Formula & Symmetry & Case & Theory & Remark & Result \\
\hline
Fr$_{2}$TlRhF$_{6}$ & Fm$\bar{3}$m, #225 & substitutional Zn on the Tl site, 1 in 4 & HSE06 hybrid DFT & doubtful & total spin moment m$_{s}$ of the cell 1 Bohr magnetons; calculated width of the largest electronic gap close to E$_{F}$ 0.816 eV \\
ScAl2N3 & P3m1 & neutral Al vacancy (site 1 of 4), 48-atom cell & DFT-LDA & - & total spin moment m$_{s}$ of the cell 1 Bohr magnetons; maximum atom-resolved spin moment 0.267 Bohr magnetons \\
W$_{2}$Ir$_{3}$Co$_{3}$ & Amm2, #38 & - & r2SCAN+rVV10 & - & total spin moment m$_{s}$ of the cell 11.84 Bohr magnetons; maximum atom-resolved spin moment 1.309 Bohr magnetons \\
double perovskite strontium aluminum tantalate & - & substitutional In on the Sr site, 25% In & DFT (PBEsol) & doubtful & total spin moment m$_{s}$ of the cell 0.309 Bohr magnetons; maximum atom-resolved spin moment 0.097 Bohr magnetons \\
chalcopyrite copper indium telluride & - & substitutional Mn on the In site, 25% Mn & r2SCAN+rVV10 & doubtful: the moment doesn't fit the electron count, so bands are partly filled on this k-mesh & total spin moment m$_{s}$ of the cell 4.11 Bohr magnetons; maximum atom-resolved spin moment 4.264 Bohr magnetons \\
TiPdPb & F$\bar{4}$3m, #216 & neutral antisite Ti on the Pd sublattice, 24-atom cell & mTASK & doubtful: the moment doesn't fit the electron count, so bands are partly filled on this k-mesh & total spin moment m$_{s}$ of the cell 5.801 Bohr magnetons; maximum atom-resolved spin moment 1.676 Bohr magnetons \\
Cs$_{2}$NaTlF$_{6}$ & Fm$\bar{3}$m, #225 & substitutional Au on the Tl site, 1 in 4 & DFT (PBEsol) & - & total spin moment m$_{s}$ of the cell 2 Bohr magnetons; maximum atom-resolved spin moment 1.026 Bohr magnetons \\
Na$_{2}$BiSbTe$_{4}$ & P2/m, #10 & substitutional Ti on the Sb site, 1 in 4 & DFT (PBEsol) & - & total spin moment m$_{s}$ of the cell 1 Bohr magnetons; maximum atom-resolved spin moment 0.871 Bohr magnetons \\
Sr$_{2}$HgO$_{2}$Br$_{2}$ & C2/m, #12 & neutral vacant Sr site, 28-atom cell & r2SCAN+rVV10 & - & total spin moment m$_{s}$ of the cell 2 Bohr magnetons; maximum atom-resolved spin moment 0.612 Bohr magnetons \\
Pb6S5Te & P-3m1 & Sb substituting for S (site 2 of 3), 1 in 15 & SOGGA & doubtful: the moment doesn't fit the electron count, so bands are partly filled on this k-mesh & total spin moment m$_{s}$ of the cell 0.757 Bohr magnetons; maximum atom-resolved spin moment 0.080 Bohr magnetons \\
Sr$_{3}$Ga$_{3}$N$_{5}$ & P$\bar{1}$, #2 & neutral vacant Ga site (site 1 of 3), 44-atom cell & r2SCAN+D3(BJ) & - & total spin moment m$_{s}$ of the cell 3 Bohr magnetons; maximum atom-resolved spin moment 0.686 Bohr magnetons \\
RbTlClBr & P4/mmm, #123 & neutral native Rb interstitial, 32-atom cell & r2SCAN+rVV10 & - & total spin moment m$_{s}$ of the cell 1 Bohr magnetons; maximum atom-resolved spin moment 0.101 Bohr magnetons \\